amorphous In-Ga-Zn-O (In:Ga:Zn = 4:2:3), O atom (bonded to 4 In; 3.70 Å from the defect) at an O vacancy (charge +2; the missing O was bonded to 3 In and 1 Ga; nearest metals In at 2.0 Å, In at 2.4 Å, In at 2.7 Å, Ga at 2.9 Å and In at 3.2 Å) by HSE06 on r2SCAN geometries (remark: such values missed their lab check; a learned potential made the glass) => oxygen-17 quadrupolar coupling C_Q -2.09 MHz
InGaZnO₄ (amorphous, quench rate = 270 K/ps), O atom (bonded to 2 In and 1 Ga at 1.82 to 2.32 Å), non-defective cell, melt-quench realization 6 by r2SCAN with semicore states (remark: such values missed their lab check; a learned potential made the glass; the sign means little, as η is near 1) => oxygen-17 quadrupolar coupling C_Q -4.86 MHz
amorphous ternary oxide containing gallium and zinc in a mole ratio of 1 to 5, O atom (bonded to 1 Ga and 2 Zn; 2.57 Å from the defect) at interstitial H (charge +1; as a hydroxyl; nearest metals Zn at 2.6 Å, Zn at 2.7 Å, Zn at 2.8 Å, Zn at 3.0 Å and Zn at 3.0 Å) by LAK on r2SCAN geometries (remark: such values missed their lab check; a learned potential made the glass; includes a lasting rearrangement of the glass) => oxygen-17 quadrupolar coupling C_Q 3.84 MHz
amorphous In-Ga-Zn oxide (In:Ga:Zn = 3:1:2), O atom (bonded to 2 In and 1 Ga; to 3 In and 1 Ga without the defect; 3.64 Å from the defect) at interstitial H (charge -1; as a hydroxyl; nearest metals Zn at 2.2 Å, In at 2.4 Å, In at 2.6 Å, In at 2.7 Å and Ga at 3.0 Å) by LAK on r2SCAN geometries (remark: such values missed their lab check; a learned potential made the glass; metals trap two of the electrons, and in HSE06 such forms are almost never as stable as charge +1) => oxygen-17 quadrupolar coupling C_Q 4.53 MHz
amorphous In-Ga-Zn-O (In:Ga:Zn = 4:1:1), O atom (bonded to 4 In at 2.16 to 2.45 Å), non-defective cell, melt-quench realization 3 by r2SCAN with semicore states (remark: such values missed their lab check; a learned potential made the glass) => oxygen-17 quadrupolar coupling C_Q 1.48 MHz
amorphous In-Ga-Zn-O (In:Ga:Zn = 2:1:2), O atom (bonded to 3 In and 1 Ga; 3.11 Å from the defect) at an O vacancy (charge 0; the missing O was bonded to 2 In and 2 Zn; nearest metals In at 2.0 Å, In at 2.2 Å, Zn at 2.6 Å, Zn at 3.1 Å and In at 3.7 Å) by HSE06 on r2SCAN geometries (remark: such values missed their lab check; a learned potential made the glass; it may ionize in a larger cell) => oxygen-17 quadrupolar coupling C_Q 3.13 MHz
amorphous ternary oxide containing indium and gallium in a mole ratio of 1 to 1, O atom (bonded to 3 In and 1 Ga at 1.87 to 2.41 Å), non-defective cell, melt-quench realization 4 by r2SCAN with semicore states (remark: such values missed their lab check; a learned potential made the glass) => oxygen-17 quadrupolar coupling C_Q 3.15 MHz
amorphous In-Ga-Zn-O (In:Ga:Zn = 1:2:1), O atom (bonded to 2 Ga and 2 Zn at 1.84 to 2.44 Å), non-defective cell, melt-quench realization 1 by LAK on r2SCAN geometries (remark: such values missed their lab check; a learned potential made the glass) => oxygen-17 quadrupolar coupling C_Q 3.74 MHz
amorphous In-Ga-Zn-O (In:Ga:Zn = 2:2:1), O atom (bonded to 3 Ga; 3.85 Å from the defect) at interstitial H (charge -1; as a hydroxyl; nearest metals Ga at 2.3 Å, In at 2.5 Å, In at 2.7 Å, In at 2.9 Å and Zn at 3.2 Å) by r2SCAN (remark: such values missed their lab check; a learned potential made the glass; metals trap two of the electrons, and in HSE06 such forms are almost never as stable as charge +1) => oxygen-17 quadrupolar coupling C_Q 5.78 MHz, asymmetry parameter η of the electric field gradient tensor 0.32
amorphous In-Ga-Zn-O (In:Ga:Zn = 3:1:1), O atom (bonded to 3 In and 1 Ga at 2.00 to 2.34 Å), non-defective cell, melt-quench realization 4 by LAK on r2SCAN geometries (remark: such values missed their lab check; a learned potential made the glass; the sign means little, as η is near 1) => oxygen-17 quadrupolar coupling C_Q -1.08 MHz
amorphous In-Ga-Zn oxide (In:Ga:Zn = 3:2:1), O atom (bonded to 2 In and 1 Ga; to 2 In and 2 Ga without the defect; 2.95 Å from the defect) at an O vacancy (charge +2; the missing O was bonded to 2 In and 1 Ga; nearest metals In at 2.0 Å, In at 2.4 Å, Ga at 2.6 Å, Ga at 3.0 Å and Ga at 3.4 Å) by HSE06 on r2SCAN geometries (remark: such values missed their lab check; a learned potential made the glass) => oxygen-17 quadrupolar coupling C_Q 4.40 MHz
amorphous In-Zn oxide (In:Zn = 1:3), O atom (bonded to 1 In and 3 Zn; 2.51 Å from the defect) at an O vacancy holding one H (charge -1; as H on metal; the missing O was bonded to 1 In and 3 Zn; nearest metals In at 1.4 Å, Zn at 1.8 Å, Zn at 2.1 Å, Zn at 2.7 Å and Zn at 3.3 Å) by HSE06 on r2SCAN geometries (remark: such values missed their lab check; a learned potential made the glass; it may ionize in a larger cell; metals trap two of the electrons, and in HSE06 such forms are almost never as stable as charge +1) => oxygen-17 quadrupolar coupling C_Q -1.25 MHz
amorphous In-Ga-Zn oxide (In:Ga:Zn = 1:3:6), O atom (bonded to 1 Ga and 2 Zn; to 1 Ga and 3 Zn without the defect; 2.97 Å from the defect) at interstitial H (charge +1; as a hydroxyl; nearest metals Zn at 2.5 Å, Zn at 2.7 Å, In at 2.7 Å, Zn at 2.7 Å and Ga at 2.8 Å) by HSE06 on r2SCAN geometries (remark: such values missed their lab check; a learned potential made the glass; includes a lasting rearrangement of the glass) => oxygen-17 quadrupolar coupling C_Q 3.98 MHz
amorphous ternary oxide containing indium and gallium in a mole ratio of 1 to 5, O atom (bonded to 1 In and 2 Ga at 1.85 to 2.06 Å), non-defective cell, melt-quench realization 1 by r2SCAN with semicore states (remark: such values missed their lab check; a learned potential made the glass) => oxygen-17 quadrupolar coupling C_Q 5.16 MHz
amorphous In-Zn oxide (In:Zn = 5:1), O atom (bonded to 3 In; 3.65 Å from the defect) at interstitial H (charge -1; as a hydroxyl; nearest metals In at 2.6 Å, In at 2.7 Å, In at 2.8 Å, In at 2.9 Å and In at 2.9 Å) by HSE06 on r2SCAN geometries (remark: such values missed their lab check; a learned potential made the glass; it may ionize in a larger cell; metals trap two of the electrons, and in HSE06 such forms are almost never as stable as charge +1; includes a lasting rearrangement of the glass) => oxygen-17 quadrupolar coupling C_Q 6.47 MHz
amorphous In-Ga-Zn-O (In:Ga:Zn = 5:1:6), O atom (bonded to 2 In and 1 Zn; to 2 In and 2 Zn without the defect; 2.21 Å from the defect) at an O vacancy holding two H (charge +2; as one H on metal and a hydroxyl; the missing O was bonded to 1 In, 1 Ga and 1 Zn; nearest metals Zn at 1.7 Å, Ga at 2.0 Å, In at 2.8 Å, Zn at 3.3 Å and Zn at 3.3 Å) by LAK on r2SCAN geometries (remark: such values missed their lab check; a learned potential made the glass) => oxygen-17 quadrupolar coupling C_Q 4.63 MHz
amorphous In-Ga-Zn-O (In:Ga:Zn = 1:1:4), O atom (bonded to 1 In and 3 Zn; 2.96 Å from the defect) at interstitial H (charge -1; as a hydroxyl; nearest metals Ga at 2.5 Å, In at 2.5 Å, In at 2.6 Å, In at 2.7 Å and Zn at 2.8 Å) by r2SCAN (remark: such values missed their lab check; a learned potential made the glass; it may ionize in a larger cell; metals trap two of the electrons, and in HSE06 such forms are almost never as stable as charge +1; includes a lasting rearrangement of the glass; the sign means little, as η is near 1) => oxygen-17 quadrupolar coupling C_Q 1.20 MHz, asymmetry parameter η of the electric field gradient tensor 0.99
amorphous ternary oxide containing gallium and zinc in a mole ratio of 1 to 2, O atom (bonded to 3 Zn; 2.55 Å from the defect) at an O vacancy (charge 0; the missing O was bonded to 1 Ga and 3 Zn; nearest metals Zn at 1.5 Å, Ga at 1.7 Å, Zn at 2.0 Å, Zn at 3.1 Å and Zn at 3.2 Å) by HSE06 on r2SCAN geometries (remark: such values missed their lab check; a learned potential made the glass) => oxygen-17 quadrupolar coupling C_Q 5.35 MHz
amorphous In-Ga-Zn-O (In:Ga:Zn = 1:4:1), O atom (bonded to 2 Ga and 1 Zn at 1.87 to 2.04 Å), non-defective cell, melt-quench realization 2 by r2SCAN (remark: such values missed their lab check; a learned potential made the glass) => oxygen-17 quadrupolar coupling C_Q 5.78 MHz, asymmetry parameter η of the electric field gradient tensor 0.27
amorphous In-Ga-Zn-O (In:Ga:Zn = 10:1:1), O atom (bonded to 4 In; 2.82 Å from the defect) at interstitial H (charge +1; as a hydroxyl; nearest metals Zn at 2.4 Å, In at 2.6 Å, Ga at 2.6 Å, In at 2.7 Å and In at 2.8 Å) by HSE06 on r2SCAN geometries (remark: such values missed their lab check; a learned potential made the glass) => oxygen-17 quadrupolar coupling C_Q 2.06 MHz
amorphous In-Zn oxide (In:Zn = 1:1), O atom (of a hydroxyl; neighbours In at 2.19 Å (which has 5 O), In at 2.48 Å (6 O), In at 2.56 Å (6 O); H at 0.969 Å; 0.97 Å from the defect) at interstitial H (charge +1; as a hydroxyl; nearest metals Zn at 2.3 Å, Zn at 2.5 Å, In at 2.6 Å, Zn at 2.9 Å and In at 2.9 Å) by r2SCAN (remark: such values missed their lab check; a learned potential made the glass) => oxygen-17 quadrupolar coupling C_Q -6.21 MHz, asymmetry parameter η of the electric field gradient tensor 0.56
amorphous ternary oxide containing indium and gallium in a mole ratio of 3 to 1, O atom (bonded to 4 In at 2.11 to 2.26 Å), non-defective cell, melt-quench realization 1 by r2SCAN with semicore states (remark: such values missed their lab check; a learned potential made the glass) => oxygen-17 quadrupolar coupling C_Q -2.76 MHz
amorphous In-Ga-Zn-O (In:Ga:Zn = 1:3:2), O atom (bonded to 2 Ga and 1 Zn; 2.58 Å from the defect) at an O vacancy holding one H (charge -1; as H on metal; the missing O was bonded to 2 In, 1 Ga and 1 Zn; nearest metals Ga at 1.8 Å, In at 1.9 Å, Zn at 2.6 Å, In at 3.0 Å and Ga at 3.6 Å) by HSE06 on r2SCAN geometries (remark: such values missed their lab check; a learned potential made the glass; it may ionize in a larger cell; metals trap two of the electrons, and in HSE06 such forms are almost never as stable as charge +1) => oxygen-17 quadrupolar coupling C_Q 4.76 MHz
amorphous In-Zn oxide (In:Zn = 2:1), O atom (bonded to 3 In; 1.54 Å from the defect) at interstitial H (charge +1; as a hydroxyl; nearest metals Zn at 2.3 Å, In at 2.6 Å, In at 2.7 Å, In at 2.8 Å and In at 2.8 Å) by HSE06 on r2SCAN geometries (remark: such values missed their lab check; a learned potential made the glass; the sign means little, as η is near 1) => oxygen-17 quadrupolar coupling C_Q 3.10 MHz